Computed values

1. YScInN3 in I4mm, C substituting for N (next to 4 In, 1 Sc and 1 Y), 1 in 15: rev-vdW-DF2 (remark: doubtful: it includes the strain energy of another functional's geometry) substitution energy 3.37 eV
2. Zn₂Cd₂MgS₅ in R3m, P substitutional on S (site 2 of 5), 1 in 20: r²SCAN substitution energy 3.47 eV